DFT results

Within DFT-r2SCAN, Cl2 F1 Pm1 in C2/c is found to have a calculated density of 4.39 g/cm³ and a decomposition energy ΔEd (compound minus competing phases) of 15 meV atom⁻¹.
B2 Ba1 F2 O3 in P321 was studied in DFT-HSE06, where its theoretical band-gap energy equals 8.96 eV.
BaPd5H6 in P3m1 was studied in DFT-r2SCAN, where its B0 equals 97 GPa.
I1 Ni1 Y1 in P-3m1 was studied in r2SCAN+rVV10, where its enthalpy of formation equals -0.96 eV/atom.
Within DFT-r2SCAN, Ac2NiVO6 in C2/m is found to have an enthalpy of formation of -2.99 eV/atom.
F6 K2 Mn1 Ni1 in I4/mmm was studied in r2SCAN+U, where its enthalpy of formation equals -2.86 eV/atom.
RbNiCrF6 in F-43m was studied in r2SCAN+U, where its magnetization M equals 0.56 μB per atom.
C2 Mn3 N4 O1 in R-3m was studied in PBEsol, on the structure from r2SCAN, of the electrons alone, where its refractive index calculated with the PBEsol functional equals 2.845 and its birefringence Δn calculated with PBEsol equals 0.991.
YbOCl (ytterbium oxychloride) in P2_13 was studied in r2SCAN+rVV10, where its calculated density equals 7.29 g/cm³, its decomposition energy ΔEd (compound minus competing phases) equals 122 meV atom⁻¹ and its crystal binding energy relative to isolated atoms equals 5.16 eV/atom.
double perovskite La2MgGeO6 was studied in DFT-HSE06, where its theoretical direct gap Eg^dir equals 6.11 eV.
Ca(OH)2 (calcium hydroxide) in Cm was studied in r2SCAN+D3, where its magnetization M equals 0.00 μB per atom.
Hg3 Sc1 Th6 in P6_3mc was studied in DFT-r2SCAN, where its calculated density equals 11.29 g/cm³, its decomposition energy ΔEd (compound minus competing phases) equals 122 meV atom⁻¹, its crystal binding energy relative to isolated atoms equals 4.21 eV/atom and its total density of states (TDOS) at EF equals 1.22 per eV per atom.
Within r2SCAN+U, Cl1 F2 V1 in Ima2 is found to have a calculated density of 3.26 g/cm³.
Within DFT-r2SCAN, KCrS in P4/nmm is found to have a largest atomic magnetic moment of 3.65 μB, a magnetisation μ0M of 0.00 T and an energy gain of the FM state over the most stable alternative spin configuration of -506 meV per magnetic atom.
Within DFT-HSE06, Be1 H4 Mg1 in I-4 is found to have a theoretical direct gap Eg^dir of 6.94 eV and a calculated density of 0.91 g/cm³.
Within DFT-PBE, B4 Ca1 Ni4 in P4_2/nmc is found to have a volume per atom of 10.0 Å³/atom.